Calculated properties

| Compound | Symmetry | Theory | Result |
|---|---|---|---|
| LaCoGa4 | Pmma | r²SCAN | volume-specific absorption cross-section σ$_{abs}$/V of a small sphere in H₂O (400–700 nm) 11 μm²/μm³; volume-specific absorption cross-section σ$_{abs}$/V of a small sphere in H₂O (700–1350 nm) 2.6 μm²/μm³ |
| ZnRh$_5$Sc$_2$B$_2$ | P4/mbm, tetragonal | r²SCAN | spectral reflectance R(λ) at 450 nm 46 %; spectral reflectance R(λ) at 550 nm 50 %; spectral reflectance R(λ) at 633 nm 49 %; spectral reflectance R(λ) at 650 nm 50 % |